Formula  Symmetry  System  Functional  Result
rhombohedral Ta₂NbAu₆  R3̄m  -  RPA@r²SCAN  mixing energy relative to NbAu₂ and TaAu₂ in the P6/mmm structure 1.725 meV per atom
monoclinic HgZnSeS  Cc  +2.4% uniaxial deformation along [010], cell otherwise fixed  HSE  lowest optical phonon frequency at Γ (imaginary shown as negative) 37.15 cm⁻¹